## rhombohedral Zn6GaAl12 in R-3, rhombohedral
r²SCAN results
electrons per atom (filled shells, Al 3p): 2.4
band centre from the Fermi level (filled shells, Al 3p): -4.54 eV

## monoclinic Ni3Zn22 in C2/m, monoclinic
r²SCAN results
electrons per atom (filled shells, Ni 3d): 9.1
band centre from the Fermi level (filled shells, Ni 3d): -2.20 eV
electrons per atom (filled shells, Zn 3d): 10
band centre from the Fermi level (filled shells, Zn 3d): -7.93 eV

## monoclinic AlSn4 in P2/c, monoclinic
r²SCAN results
electrons per atom (filled shells, Al 3p): 2.1
band centre from the Fermi level (filled shells, Al 3p): -4.40 eV
electrons per atom (filled shells, Sn 5s): 1.6
band centre from the Fermi level (filled shells, Sn 5s): -6.80 eV
electrons per atom (filled shells, Sn 5p): 2.4
band centre from the Fermi level (filled shells, Sn 5p): -3.24 eV

## trigonal Ac6ZnSi2S14 in P3, trigonal
r²SCAN+rVV10 results
electrons per atom (filled shells, S 3p): 4.7
band centre from the valence band top (filled shells, S 3p): -1.98 eV

## orthorhombic Yb2Ge in Pnma, orthorhombic
r²SCAN results
electrons per atom (filled shells, Yb 5d): 1.6
band centre from the Fermi level (filled shells, Yb 5d): -2.93 eV
electrons per atom (filled shells, Yb 4f): 13.8
band centre from the Fermi level (filled shells, Yb 4f): -0.29 eV
electrons per atom (filled shells, Ge 4s): 1.2
band centre from the Fermi level (filled shells, Ge 4s): -8.44 eV

## rhombohedral ordered GeTe0.25Se0.75 in R3m, rhombohedral
r²SCAN+rVV10 results
electrons per atom (filled shells, Ge 4s): 1.9
band centre from the valence band top (filled shells, Ge 4s): -7.48 eV
electrons per atom (filled shells, Ge 4p): 2.1
electrons per atom (filled shells, Te 5s): 1.7
band centre from the valence band top (filled shells, Te 5s): -11.76 eV
electrons per atom (filled shells, Te 5p): 4.1

## hexagonal NbMnSn4 in P6_222, hexagonal
r²SCAN results
electrons per atom (filled shells, Nb 4d): 4.6
band centre from the Fermi level (filled shells, Nb 4d): -2.15 eV
electrons per atom (filled shells, Mn 3d): 5.6
band centre from the Fermi level (filled shells, Mn 3d): -2.91 eV
electrons per atom (filled shells, Sn 5s): 1.5
band centre from the Fermi level (filled shells, Sn 5s): -7.21 eV

## orthorhombic Rb2AgBrF8 in Immm, orthorhombic
r²SCAN results
electrons per atom (filled shells, Rb 4p): 6.0
band centre from the valence band top (filled shells, Rb 4p): -7.92 eV
electrons per atom (filled shells, Ag 4d): 8.9
band centre from the valence band top (filled shells, Ag 4d): -3.72 eV
electrons per atom (filled shells, Br 4p): 3.3
band centre from the valence band top (filled shells, Br 4p): -3.75 eV

## monoclinic VMoPt6 in C2/m, monoclinic
r²SCAN results
electrons per atom (filled shells, V 3d): 3.7
band centre from the Fermi level (filled shells, V 3d): -1.98 eV
electrons per atom (filled shells, Mo 4d): 5.1
band centre from the Fermi level (filled shells, Mo 4d): -3.34 eV
electrons per atom (filled shells, Pt 5d): 8.9
band centre from the Fermi level (filled shells, Pt 5d): -3.78 eV

## tetragonal Rh2HfGe in I4/mmm, tetragonal
r²SCAN results
electrons per atom (filled shells, Ge 4p): 2.9
band centre from the Fermi level (filled shells, Ge 4p): -4.49 eV

## orthorhombic Bi2CuHfS5 in Cmc2_1, orthorhombic
r²SCAN+rVV10 results
electrons per atom (filled shells, Bi 6s): 1.9
band centre from the Fermi level (filled shells, Bi 6s): -11.41 eV
electrons per atom (filled shells, Bi 6p): 2.3
electrons per atom (filled shells, Cu 3d): 9.6
band centre from the Fermi level (filled shells, Cu 3d): -3.04 eV
electrons per atom (filled shells, Hf 5d): 2.7

## tetragonal HfNi6Al in P4/mmm, tetragonal
r²SCAN results
electrons per atom (filled shells, Hf 5d): 3.3
band centre from the Fermi level (filled shells, Hf 5d): -3.18 eV
electrons per atom (filled shells, Ni 3d): 8.9
band centre from the Fermi level (filled shells, Ni 3d): -1.97 eV
electrons per atom (filled shells, Al 3p): 2.5
band centre from the Fermi level (filled shells, Al 3p): -4.28 eV

## trigonal Rh7Ir2 in P-31m, trigonal
r²SCAN results
electrons per atom (filled shells, Rh 4d): 8.1
band centre from the Fermi level (filled shells, Rh 4d): -3.20 eV
electrons per atom (filled shells, Ir 5d): 7.8
band centre from the Fermi level (filled shells, Ir 5d): -3.83 eV

## orthorhombic KCuAm2S4 in Cmcm, orthorhombic
r²SCAN results
electrons per atom (filled shells, K 3p): 6.0
band centre from the Fermi level (filled shells, K 3p): -13.88 eV
electrons per atom (filled shells, Cu 3d): 9.6
band centre from the Fermi level (filled shells, Cu 3d): -2.38 eV
electrons per atom (filled shells, Am 6d): 2.0
electrons per atom (filled shells, Am 5f): 6.5

## monoclinic Ni2Cu2Ga in C2/m, monoclinic
r²SCAN results
electrons per atom (filled shells, Ni 3d): 8.9
band centre from the Fermi level (filled shells, Ni 3d): -1.67 eV
electrons per atom (filled shells, Cu 3d): 9.7
band centre from the Fermi level (filled shells, Cu 3d): -3.32 eV
electrons per atom (filled shells, Ga 4s): 1.3
band centre from the Fermi level (filled shells, Ga 4s): -7.69 eV

## orthorhombic Ca4(CN2)N2 in Pnma, orthorhombic
r²SCAN results
electrons per atom (filled shells, C 2p): 2.0
band centre from the valence band top (filled shells, C 2p): -6.62 eV
electrons per atom (filled shells, N 2p): 4.5
band centre from the valence band top (filled shells, N 2p): -2.26 eV